## pristine (-111) facet of m-ZrO2, surface Zr atom (bonded to 6 O, and to Cl of the adsorbate; 0.8 Å below the adsorbate-free surface's top heavy atom; one of 3 alike) beside the adsorbed product of the step SiCl3* → SiCl2* + Cl* (earlier: Si2Cl6 dissociates at its bond to SiCl3; SiCl3 = trichlorosilyl), adsorbed at an areal density of 0.75/nm²
HSE06 ΔSCF on r2SCAN+rVV10 geometries results
remark: its lab check passed, but had no case like this; its calibration, in a metal, may not carry over; the product may have lower forms; less sure for a transition metal in a compound
Zr 3d5/2 BE (vs. E_vac of the adsorbate-free surface, one-point calibration to experiment): 186.64 eV